When ScCdNi4 in F-43m (-1% uniaxial strain along [001]) is calculated with MACE-MPA-0 (machine-learned potential), the lowest optical phonon frequency at Γ (imaginary shown as negative) is 113.6 cm^-1.

We ran LDA on RuSn in Pm-3m (remark: doubtful) and found that its density of states within about 0.4 eV of the Fermi energy is 0.443 states/eV per atom.

When FeSi in Pm-3m (+2% biaxial strain in the (110) plane) is calculated with HSE12s, the calculated E_gap is 0.0 eV. Measurements on FeSi (cubic) find a band gap of 0.06 eV (approximate, at or below 100 K; gap disappears on warming).

When Al4Sb3Se in Pmm2 (using the Sc4Sb3Se cell parameters) is calculated with HSE06, the density of states within about 0.2 eV of the Fermi energy is 0.313 states/eV per atom.

When LuNaO2 in P6_3/mmc (pressurized to 6 GPa) is calculated with r²SCAN, the ε_s is 12.

We ran HSE06 on MgY2O4 in Imma and found that its calculated E_gap is 5.2 eV.

We ran HSE06 on CoPt2Cu in Pmmm and found that its density of states within about 0.2 eV of the Fermi energy is 0.338 states/eV per atom, its spin polarisation near the Fermi level is -21.04 % and its largest local spin magnetic moment μ_spin is 2.473 μB.

When CdPbAs2 in P-4m2 (on the lattice of CdSnAs2) is calculated with r²SCAN, the density of states within about 0.2 eV of the Fermi energy is 0.097 states/eV per atom.

We ran r²SCAN on AgK3O2Rb2Te in Pmm2 ((100) plane strained biaxially by +2%) and found that its ε_s is 8.

We ran PBEsol on Li2ZnSnSe2Te2 in C2 and found that its calculated minimum vertical band gap is 0.779 eV.

We ran PET-OMAD-S (machine-learned potential) on Cl5CsIn4 in I4/m and found that its V/N is 33 Å^3/atom.

We ran PBEsol+D3(BJ) on CdHg2S6Zn3 in Pmm2 (remark: doubtful: it includes the strain energy of another functional's geometry) and found that its E_f is -0.6 eV atom⁻¹.